Calculated properties

Within r2SCAN, hexagonal Ga3 Pd1 Sc3 Si2 (P$\bar{6}$2m, #189) is found to have a reflectance (450 nm) of 53 %, a reflectance (550 nm) of 52 %, a reflectance (633 nm) of 52 % and a reflectance (650 nm) of 51 %. orthorhombic As2 Ga1 Ni5 (Immm, #71) was studied in r2SCAN, where its reflectance (450 nm) equals 44 %, its reflectance (550 nm) equals 54 %, its reflectance (633 nm) equals 62 % and its reflectance (650 nm) equals 62 %. Within r2SCAN, monoclinic Pt3 Rh1 Ti1 (C2/m, #12) is found to have a reflectance (450 nm) of 67 %, a reflectance (550 nm) of 65 %, a reflectance (633 nm) of 63 % and a reflectance (650 nm) of 63 %. tetragonal Pt9 Zn1 Zr2 (P4/mmm, #123) was studied in r2SCAN, where its reflectance (450 nm) equals 61 %, its reflectance (550 nm) equals 61 %, its reflectance (633 nm) equals 60 % and its reflectance (650 nm) equals 60 %. tetragonal Cu1 Rh1 Ti2 (I4/mmm, #139) was studied in r2SCAN, where its reflectance (450 nm) equals 41 %, its reflectance (550 nm) equals 44 %, its reflectance (633 nm) equals 52 % and its reflectance (650 nm) equals 54 %. Within r2SCAN, monoclinic As1 Mo2 S2 (P2$_{1}$/m, #11) is found to have a reflectance (450 nm) of 44 %, a reflectance (550 nm) of 42 %, a reflectance (633 nm) of 39 % and a reflectance (650 nm) of 39 %. orthorhombic Al1 Hf1 Ti2 (Cmcm, #63) was studied in r2SCAN, where its reflectance (450 nm) equals 53 %, its reflectance (550 nm) equals 55 %, its reflectance (633 nm) equals 54 % and its reflectance (650 nm) equals 54 %. Within r2SCAN, Y4Cu2AgAl (R-3m) is found to have a reflectance (450 nm) of 40 %, a reflectance (550 nm) of 45 %, a reflectance (633 nm) of 47 % and a reflectance (650 nm) of 48 %. Within r2SCAN, LaCoNiSi2 (I-4m2) is found to have a reflectance (450 nm) of 39 %, a reflectance (550 nm) of 38 %, a reflectance (633 nm) of 44 % and a reflectance (650 nm) of 45 %. Within r2SCAN, LaCuAu2 (C2/c) is found to have a reflectance (450 nm) of 43 %, a reflectance (550 nm) of 48 %, a reflectance (633 nm) of 51 % and a reflectance (650 nm) of 51 %. trigonal Nb2 O9 Sc1 Sr3 (P$\bar{3}$m1, #164) was studied in r2SCAN, where its reflectance (450 nm) equals 10 %, its reflectance (550 nm) equals 6 %, its reflectance (633 nm) equals 4 % and its reflectance (650 nm) equals 4 %. monoclinic Mo4 Nb1 W1 (C2/m, #12) was studied in r2SCAN, where its reflectance (450 nm) equals 60 %, its reflectance (550 nm) equals 56 %, its reflectance (633 nm) equals 60 % and its reflectance (650 nm) equals 61 %. hexagonal Cu1 Li2 P1 (P6$_{3}$/mmc, #194) was studied in r2SCAN, where its reflectance (450 nm) equals 37 %, its reflectance (550 nm) equals 31 %, its reflectance (633 nm) equals 29 % and its reflectance (650 nm) equals 29 %. tetragonal In1 Ni1 Pt2 (I4/mmm, #139) was studied in r2SCAN, where its reflectance (450 nm) equals 59 %, its reflectance (550 nm) equals 59 %, its reflectance (633 nm) equals 58 % and its reflectance (650 nm) equals 58 %. orthorhombic Al5 Ca1 Cu2 (Immm, #71) was studied in r2SCAN, where its reflectance (450 nm) equals 67 %, its reflectance (550 nm) equals 64 %, its reflectance (633 nm) equals 58 % and its reflectance (650 nm) equals 58 %. MgNiAs (Pnma) was studied in r2SCAN, where its reflectance (450 nm) equals 44 %, its reflectance (550 nm) equals 39 %, its reflectance (633 nm) equals 35 % and its reflectance (650 nm) equals 34 %. Within r2SCAN, IrPtP (P21/c) is found to have a reflectance (450 nm) of 58 %, a reflectance (550 nm) of 59 %, a reflectance (633 nm) of 58 % and a reflectance (650 nm) of 58 %. Within r2SCAN, orthorhombic Ga4 Zr3 (Cmcm, #63) is found to have a reflectance (450 nm) of 45 %, a reflectance (550 nm) of 48 %, a reflectance (633 nm) of 50 % and a reflectance (650 nm) of 50 %. LaAgCd (P-6m2) was studied in r2SCAN, where its reflectance (450 nm) equals 48 %, its reflectance (550 nm) equals 66 %, its reflectance (633 nm) equals 71 % and its reflectance (650 nm) equals 72 %. Within r2SCAN, half-Heusler MnIrSb (F$\bar{4}$3m, #216) is found to have a reflectance (450 nm) of 47 %, a reflectance (550 nm) of 38 %, a reflectance (633 nm) of 41 % and a reflectance (650 nm) of 41 %. Within r2SCAN+rVV10, tetragonal Hg2 S1 Te1 (I$\bar{4}$2d, #122) is found to have a reflectance (450 nm) of 32 %, a reflectance (550 nm) of 36 %, a reflectance (633 nm) of 35 % and a reflectance (650 nm) of 35 %. orthorhombic B4 Mo1 Sc1 (Immm, #71) was studied in r2SCAN, where its reflectance (450 nm) equals 46 %, its reflectance (550 nm) equals 52 %, its reflectance (633 nm) equals 51 % and its reflectance (650 nm) equals 51 %. Within r2SCAN, tetragonal Rh2 Sn1 Y5 (I4/mcm, #140) is found to have a reflectance (450 nm) of 49 %, a reflectance (550 nm) of 49 %, a reflectance (633 nm) of 53 % and a reflectance (650 nm) of 54 %. tetragonal Bi1 P2 Pd7 (I4/mmm, #139) was studied in r2SCAN, where its reflectance (450 nm) equals 47 %, its reflectance (550 nm) equals 51 %, its reflectance (633 nm) equals 55 % and its reflectance (650 nm) equals 56 %.